DFT results

[optB88-vdW//rev-vdW-DF2] Al(CH₃)₃I(a) → Al(CH₃)₃(a) + I(a) on Al₃Sc(111)-Al/Sc (remark: this method puts whole depositions too far uphill; an adsorbate has partly split): reaction energy at infinite separation of the adsorbed species = -0.33 eV
[r2SCAN+rVV10//rev-vdW-DF2] the reaction Ti(NH)Cl* → TiCl* + NH* on N/Ti-terminated TiN(100) (remark: this method puts whole depositions too far uphill): reaction energy at infinite separation of the adsorbed species = 2.36 eV
[r2SCAN+rVV10//rev-vdW-DF2] CHCHCHC* → CHCHCH* + C* on Si-terminated TiSi₂(111) in the C54 structure (remark: not checked against measurements; the surface itself rearranges): reaction energy at infinite separation of the adsorbed species = -0.15 eV
[r2SCAN on r2SCAN+rVV10 geometries] amorphous Si3N4, reaction Si-N + H2S → Si-SH + H-N of one molecule with one Si-N bond, mean over 3 typical bonds (remark: the same calculation in r2SCAN+rVV10 missed its lab check on reaction energies; a learned potential made the glass; many such bonds gave no path; at some sites the attacked bond doesn't fully break): energy of the product minus that of the free molecule plus the empty glass = 3.41 eV
[r2SCAN+rVV10//rev-vdW-DF2] *SiClOCH₃ → *CH₃O + *SiCl on the Si-terminated (101̄2) facet of NbSi₂ (remark: not checked against measurements): reaction energy at infinite separation of the adsorbed species = -0.66 eV
[HSE06-D3(BJ)//r2SCAN+rVV10] native oxide of molybdenum, modeled as amorphous MoO₃ with 4.1 OH per nm², reaction O-H* + Hf(NMe2)4 → O-Hf(NMe2)3* + HNMe2 (Hf(NMe2)4 = tetrakis(dimethylamido)hafnium) at a full inhibitor layer of butanethiol (bound by BuSH + OH* → C4H9S* + H2O; 4.1 per nm²), less one molecule per cell,, in-plane cell area 1.46 nm² (remark: not checked against measurements; one patch of a glass that a learned potential made): E(adsorbed products) − E(separated reactants) = -2.13 eV, overall reaction energy, separated reactants to separated products = -1.17 eV
[rev-vdW-DF2] N(CH₃)₂ transfer from adsorbed Zn(N(CH₃)₂) to the W(110) surface leaving a bare Zn adatom (remark: this method puts whole depositions too far uphill): reaction energy at infinite separation of the adsorbed species = -0.48 eV
[ωB97M-V//r2SCAN+rVV10] amorphous SiO2 with 4.1 OH per nm², reaction O-H* + Ru(C6H6)(chd) → O-Ru(chd)(C6H6·H)* (Ru(C6H6)(chd) = (benzene)(1,3-cyclohexadiene)ruthenium), 1.45 nm² cell (remark: not checked against measurements; one patch of a glass that a learned potential made; the slab has a lower form): E(adsorbed products) − E(separated reactants) = -0.15 eV
[rev-vdW-DF2] CH₃C(CH)OH* → CH₃C(C)OH* + H* on Ir(111) (remark: not checked against measurements): reaction energy at infinite separation of the adsorbed species = -0.60 eV
[RPBE//r2SCAN+rVV10] Ru(0001) with 1.0 F/nm² on the terrace, etch step *RuO + *F → RuOF(g) (the Ru is an adatom, and takes F from the terrace), 1.01 nm² slab cell (remark: not checked against measurements; its electronic state is in doubt; the open-shell product is less sure): ΔEr for forming the separated products = 3.29 eV
[HSE06-D3(BJ)//r2SCAN+rVV10] a-Ta₂O₅ slab with 4.7 surface OH per nm², reaction MoOCl4 → MoOCl3* + Cl* (with one of the surface's O pulled off it and onto the Mo), in-plane cell area 1.27 nm² (remark: not checked against measurements; one patch of a glass that a learned potential made; other bonds change too; the slab has a lower form): E(adsorbed products) − E(separated reactants) = -2.23 eV
[RPBE//r2SCAN+rVV10] (111) surface of silicon with one H atop every top-layer Si atom, etch step (*Si)GeH(OH)2 → *SiH + Ge(OH)2(g) (Ge(OH)2 leaving), 1.15 nm² slab cell (remark: not checked against measurements): reaction energy with the products still adsorbed = 0.09 eV
[r2SCAN+rVV10] Cu₂O(100) slab with 5.6 bridge-bonded OH per nm² (native Cu oxide model), reaction C3H9OSi* + H* → C3H10OSi at a full inhibitor layer of (dimethylamino)trimethylsilane (bound by SiMe3(NMe2) + H* → SiC3H9* + C2H7N; 2.8 per nm²), in-plane cell area 1.43 nm² (remark: this method missed its lab check on layers' densities and losses): reaction energy ΔE, products in the adsorbed state = 1.89 eV, energy change of reaction, with the gaseous product released from the surface = 3.06 eV, by-product desorption energy = 1.17 eV
[optB88-vdW//r2SCAN+rVV10] 2×1-reconstructed Ge(100) with both atoms of each dimer terminated by one H apiece, reaction Ge-H* + GeCl4 → Ge-Cl* + GeHCl3, in-plane cell area 1.28 nm² (remark: not checked against measurements): E(adsorbed products) − E(separated reactants) = -0.76 eV, overall reaction energy, separated reactants to separated products = -0.34 eV, by-product desorption energy = 0.42 eV
[r2SCAN+rVV10] bare Cu(111), reaction SiMe3(OMe) → SiMe3* + OMe* (SiMe3(OMe) = methoxytrimethylsilane), 0.88 nm² cell (remark: not checked against measurements): E(adsorbed products) − E(separated reactants) = -0.21 eV
[r2SCAN+rVV10] wurtzite CoO(0001) with 5.7 bridging OH per nm² (a model of cobalt's native oxide), reaction O-H* + Mo(NMe2)4 → O-Mo(NMe2)3* + HNMe2 (Mo(NMe2)4 = tetrakis(dimethylamido)molybdenum), 1.40 nm² cell (remark: not checked against measurements): E(adsorbed products) − E(separated reactants) = -2.52 eV, overall reaction energy, separated reactants to separated products = -1.69 eV, by-product desorption energy = 0.83 eV
[HSE06-D3(BJ)//r2SCAN+rVV10] a-HfO₂ slab with 6.7 surface OH per nm², reaction Hf(NMe2)4 → HfC8H24N4(H)* (in which the surface's O-H bond parts, with what it took from the surface in brackets; Hf(NMe2)4 = tetrakis(dimethylamido)hafnium) at a full inhibitor layer of pyrrole (bound by pyrrole + OH* → C4H4N* + H2O; 3.3 per nm²), less one molecule per cell,, in-plane cell area 1.19 nm² (remark: not checked against measurements; a product has no bond to the surface, and might desorb; one patch of a glass that a learned potential made): E(adsorbed products) − E(separated reactants) = -1.98 eV
[r2SCAN+rVV10//rev-vdW-DF2] reaction Mo(N(CH3)2)* → Mo(CH3NCH2)* + H* on Mo(321) (remark: this method puts whole depositions too far uphill): reaction energy at infinite separation of the adsorbed species = -0.87 eV
[rev-vdW-DF2] reaction Ni(EtCp)2* → Ni(cyclo[C(CHCH3)CHCHCHCH])(EtCp)* + H* on Ni-terminated δ-Ni2Si(100) (axes b < a < c) (remark: this method puts whole depositions too far uphill): reaction energy at infinite separation of the adsorbed species = -2.40 eV
[rev-vdW-DF2//r2SCAN+rVV10] disordered RuO₂ adlayer on Ru(0001) with surface OH coverage of 3.8 per nm² (model of native RuOx on Ru), reaction SiMe2(NMe2)2 → SiMe2(NMe2)* + NMe2* (SiMe2(NMe2)2 = bis(dimethylamino)dimethylsilane), in-plane cell area 1.57 nm² (remark: not checked against measurements; its electronic state is in doubt; one patch of a glass that a learned potential made): annealed-surface reaction energy, separated reactants to adsorbed products = -1.94 eV
[RPBE//rev-vdW-DF2] the reaction MoH* → Mo* + H* on Mo/N-terminated β-Mo2N(001) (remark: this method puts whole depositions too far uphill): reaction energy at infinite separation of the adsorbed species = 0.26 eV
[RPBE//rev-vdW-DF2] the reaction HI* + O* → OH* + I* on Si-terminated Mo3Si(110) (remark: not checked against measurements): reaction energy at infinite separation of the adsorbed species = -1.23 eV
[r2SCAN+rVV10] a-SiOC (9 at.% C, H-free, Si₄₂C₁₀O₆₄ supercell), reaction Si-C + H2 → Si-H + H-C of one molecule with one Si-C bond, arithmetic mean across 3 typical bonds (remark: this method missed its lab check on reaction energies; the glass is a bond-switching model): energy of the product minus that of the free molecule plus the empty glass = 1.12 eV
[rev-vdW-DF2 on r2SCAN+rVV10 geometries] 7 at.% F-doped silica glass (SiOF) modeled as Si₃₆F₈O₆₈, reaction Si-O + H2 → Si-H + H-O of one molecule with one Si-O bond, one Si–O–Si linkage of 122° picked for low TS energy, reacting bond 1.62 Å, with 1 F and 3 O on the attacked Si and 2 Si on the leaving O (remark: the same calculation in r2SCAN+rVV10 missed its lab check on reaction energies; the glass is a bond-switching model): energy of the product minus that of the free molecule plus the empty glass = 1.09 eV